Simulation summary

* K2GeO2S (space group No. 12): HSE06 theoretical band gap 4.28 eV
* YSiO (space group R-3m): HSE06 theoretical band gap 1.16 eV
* Zr2(AsO4)2(SO4) (space group No. 9): HSE06 theoretical band gap 6.50 eV
* LiPd2O4 (space group No. 74): HSE06 theoretical band gap 2.06 eV
* Na2CaTiO4 (space group No. 121): HSE06 theoretical band gap 5.34 eV
* Cs5TcO4Cl2 (space group No. 38): r2SCAN+rVV10 theoretical band gap 1.54 eV
* SrCuSb (space group I41md): HSE06 theoretical band gap 0.26 eV
* La4Bi2O (space group No. 139): r2SCAN+rVV10 theoretical band gap 0.00 eV